an extra Cl atom in amorphous Ta36Si14N50, in one cell, at the most stable site, with nearby atoms Ta 2.49, Si 2.63, N 2.67, N 2.73, N 2.74, N 2.78, Ta 2.79, N 2.83, N 2.84, Ta 2.84 Å away / r²SCAN (remark: a learned potential made the glass) / lowest of the three local vibrational mode (LVM) frequencies of Cl in the frozen host 217 1/cm / second-highest of the three vibrational frequencies of Cl in the frozen host 269 1/cm / ω_max of the three Cl vibrational modes in the frozen-host approximation 324 1/cm